DFT results

formula, case, theory, remark, result
MoSTe on MoSeS, -, HSE06 with r²SCAN's spin-orbit shift, -, calculated lower sheet's gap 1.938 eV; calculated upper sheet's gap 1.490 eV
Mg in place of Al or In at the interface of In0.5Al0.5As on InP(001), 0.72×10¹⁴ per cm², r2SCAN, -, segregation energy (from the interior of InP) -0.05 eV; segregation energy (from the interior of In0.5Al0.5As) 0.00 eV
orthorhombic Y₃Ge₅ (001)/orthorhombic LaYO₃ (100) Schottky contact, -, r²SCAN+rVV10 with HSE06 band edges, this method failed a lab check: a barrier's change between two metals on one substrate, electron barrier 2.71 eV; hole barrier 3.65 eV
Ru (0001)/TiO2-terminated cubic perovskite-structured BaTiO₃ (001) interface, -, r²SCAN+rVV10 with HSE06 band edges, -, electron barrier 0.20 eV
cubic TiC (100)/cubic MgAg (100) stack, -, r²SCAN+rVV10, -, work of separation 1.72 J/m²; shortest distance across 2.19 Å; contact potential 0.31 eV
tetragonal CuAl₂ (110)/ilmenite-type CaSnO₃ (0001) stack, -, r²SCAN+rVV10, this method failed a lab check: work of separation, work of separation 0.92 J/m²
cubic ZrOS (110)/orthorhombic Sb₂Se₃ (100) stack, -, r²SCAN+rVV10, -, work of separation 0.41 J/m²; shortest distance across 2.80 Å; interface dipole 0.63 eV
monoclinic Ni₃Sn₄ (001)/cubic TaN (100) stack, -, r²SCAN+rVV10, -, work of separation 1.97 J/m²; shortest distance across 1.99 Å; contact potential 1.33 eV
Si₁₋ₓSnₓ (x = 0.0625)/Si₁₋ₓGeₓ (x = 0.25) heterojunction (substrate: Si₀.₇₅Ge₀.₂₅(001)), -, HSE06+SOC, -, electron barrier from the first layer into the second 0.065 eV; hole barrier from the first layer into the second -0.012 eV; calculated first layer's gap 0.967 eV; calculated second layer's gap 1.020 eV
I-42d CdSnAs2(110) on I-42d AgAlTe2(110), -, r²SCAN+rVV10 with dielectric-dependent hybrid r²SCAN band edges, not checked against measurements, valence offset (film less substrate) 0.38 eV; conduction offset (film less substrate) -1.72 eV
cubic SiC₂N₄ (111) grown on rhombohedral Te₄O₉ (0001), -, r²SCAN+rVV10 with HSE06 band edges, -, valence offset (film less substrate) 0.61 eV; conduction offset (film less substrate) 2.56 eV
amorphous La₀.₆Zr₀.₄O₁.₇/Si interface, -, dielectric-dependent PBE0, a learned potential made the glass; this method failed its lab check, calculated insulator gap 5.550 eV
P63/mmc Ti2AlC(0001) on P4/nmm SrHCl(001), -, r²SCAN+rVV10 with HSE06 band edges, this method failed a lab check: a barrier's change between two metals on one substrate, electron barrier 0.75 eV; hole barrier 4.29 eV
LaIr₂/ZnS (001) Schottky junction, -, r2SCAN, -, interface energy -0.65 J/m²
amorphous Ti₀.₆Tb₀.₄O₁.₈/4H-SiC interface, -, r2SCAN, a learned potential made the glass, insulator density 5.376 g/cm³; insulator's optical permittivity 4.337
Hf(0001) on LaOCl(001) (matlockite structure), -, r²SCAN+rVV10, this method failed a lab check: a work of adhesion's change between two substrates, work of separation 0.90 J/m²; work of adhesion (at most twice the metal's surface energy) 0.90 J/m²; contact angle 126 degrees
LaPt₂/O-terminated diamond (001) Schottky junction, -, r2SCAN, -, interface energy -3.04 J/m²
cubic PtP₂ (110)/cubic BP (110) stack, -, r²SCAN+rVV10, -, work of separation 2.33 J/m²; shortest distance across 1.97 Å; interface dipole -0.41 eV
cubic Fe (100)/cubic SrTe (100) stack, -, r²SCAN+rVV10, this method failed a lab check: work of separation, work of separation 0.92 J/m²
WSeTe/WSi₂N₄ heterobilayer, -, r²SCAN+rVV10 with HSE06 band edges, this method failed a lab check: barrier for holes, hole barrier from the lower sheet into the upper -1.095 eV
orthorhombic In₄Se₃ (010)/wurtz-kesterite Ag₂ZnSiS₄ (010) stack, -, r²SCAN+rVV10, -, work of separation 0.27 J/m²; shortest distance across 2.56 Å; interface dipole -0.45 eV
In(101) on BaO-ended BaTiO3(001) (cubic perovskite structure), -, r²SCAN+rVV10 with HSE06 band edges, -, electron barrier 0.85 eV
cubic Si (100) grown on orthorhombic PtGeSe (010), -, r²SCAN+rVV10 with HSE06 band edges, -, valence offset (film less substrate) 0.36 eV; conduction offset (film less substrate) 0.58 eV
ErPt₃/AlN (101̄0) Schottky junction, -, r²SCAN with HSE06 band edges, this method failed its lab check; 4f levels left out, electron barrier 2.85 eV; hole barrier 2.76 eV
orthorhombic Te₂SO₇ (010)/zircon-type ZrSiO₄ (110) stack, -, r²SCAN+rVV10, -, work of separation 0.25 J/m²; shortest distance across 2.49 Å; interface dipole -1.01 eV
hexagonal Si₃N₄ (101̄0) grown on orthorhombic Bi₂S₃ (100), -, r²SCAN+rVV10 with HSE06 band edges, -, valence offset (film less substrate) -0.31 eV
monoclinic ZnAs₂ (100) grown on orthorhombic SiS₂ (010), -, r²SCAN+rVV10 with HSE06 band edges, -, valence offset (film less substrate) 2.40 eV; conduction offset (film less substrate) -0.59 eV
WSi2N4 on ZrNCl, -, r²SCAN+rVV10, -, binding energy 17.33 meV/Å²; spacing 3.248 Å; interface dipole 0.007 eV
amorphous Al₂O₃ with a crystalline AuIr metal gate, -, r2SCAN, a learned potential made the glass, work function of the parted electrode 5.394 eV; unrelaxed work of separation 0.962 J/m²
crystalline HfN on amorphous HfO2 with 4.5 O/nm² between them, -, r2SCAN, a learned potential made the glass; this method failed its lab check, effective work function 3.784 eV
LaPb3 on H-terminated diamond(110), -, r²SCAN with HSE06 band edges, this method failed its lab check, electron barrier 4.92 eV; hole barrier 0.38 eV
"amorphous ZrO₂ with a largely disordered Al₃Lu metal gate, with 4.5 O/nm² at the interface", -, r²SCAN with HSE06 band edges, a learned potential made the glass; doubtful, hole barrier 4.343 eV